r2SCAN gives Pb2O(SO4) (space group C2/m) a K0 of 45 GPa.
r2SCAN gives tetragonal PrMn2Ge2 (space group I4/mmm, #139) a K0 of 81 GPa.